Computed values

Compound; Symmetry; Theory; Remark; Result
tetragonal RuO2(110) on tetragonal CdZnTe2(001) [zincblende (100)]; -; r2SCAN+rVV10 with HSE06 band edges; this method failed a lab check: a barrier's change between two metals on one substrate; "electron barrier 0.353 eV; hole barrier 1.18 eV"
cubic HoHg(111) on rhombohedral NiTiO3(0001); -; r2SCAN+rVV10 with HSE06 band edges; "this method failed a lab check: a barrier's change between two metals on one substrate; 4f levels left out"; "electron barrier 0.880 eV; hole barrier 3.29 eV"
cubic Pt(100)/cubic ThGe(100) stack; -; r2SCAN+rVV10; -; "work of separation 4.31 J/m²; shortest distance across 2.53 Å; contact potential 1.98 eV"
rhombohedral Ag3AsSe3(11-20)/trigonal BaMg2P2(10-11) stack, lattice match 2; -; r2SCAN+rVV10; -; "work of separation 0.869 J/m²; shortest distance across 2.44 Å; interface dipole 1.49 eV"
tetragonal Mg2NF(001)/cubic SrSe(100) stack; -; r2SCAN+rVV10; -; "work of separation 0.553 J/m²; shortest distance across 2.44 Å; interface dipole -0.316 eV"
orthorhombic Mo2C(010)/rhombohedral MgCN2(01-12) stack; -; r2SCAN+rVV10; this method failed a lab check: work of separation; work of separation 1.35 J/m²
cubic Na(110)/orthorhombic Si2N2O(010) stack, lattice match 3; -; r2SCAN+rVV10; -; "shortest distance across 2.25 Å; interface dipole -1.25 eV"
cubic Ca3SnO(110)/trigonal SiO2(10-11) heterojunction, lattice match 2; -; r2SCAN+rVV10 with HSE06 band edges; -; "valence offset (film less substrate) 6.06 eV; conduction offset (film less substrate) -1.56 eV"
tetragonal Mn2Au(001)/orthorhombic Ca2Si(100) stack; -; r2SCAN+rVV10; this method failed a lab check: work of separation; work of separation 1.66 J/m²
amorphous Al2O3–Hf3Sb interface; -; r2SCAN with HSE06 band edges; "a learned potential made the glass; doubtful"; hole barrier 4.63 eV
Li4TaNb3O12; R3; r2SCAN; -; "density 5.34 g/cm³; energy above competing phases 1 meV/atom; cohesive energy 6.22 eV/atom"
tetragonal PbTiO3(100)/cubic DyNiSb(100) heterojunction; -; r2SCAN+rVV10 with HSE06 band edges; 4f levels left out; "valence offset (film less substrate) -2.55 eV; conduction offset (film less substrate) -0.124 eV"
Zn4Se3S; R3m; HSE06; -; "theoretical least direct gap 2.48 eV; theoretical band gap with spin-orbit coupling 2.34 eV"
β-(AlxGa1−x)2O3 (x = 0.375)/β-(InxGa1−x)2O3 (x = 0.125), strained to β-Ga2O3 (001); -; a dielectric-dependent hybrid + spin-orbit coupling; -; "electron barrier from the first layer into the second -0.815 eV; theoretical first layer's gap 5.71 eV; theoretical second layer's gap 4.86 eV"
Ca0.5Pb0.5Zr0.5Hf0.5O3/LaGa0.25Y0.75O3 on Ca0.5Pb0.5Zr0.5Hf0.5O3(001); -; a dielectric-dependent hybrid + spin-orbit coupling; this method failed a lab check: barrier for electrons; electron barrier from the first layer into the second 0.928 eV
cubic LaBi(100)/cubic CoSi2(111) stack; -; r2SCAN+rVV10; -; "work of separation 1.49 J/m²; shortest distance across 2.86 Å; contact potential -1.40 eV"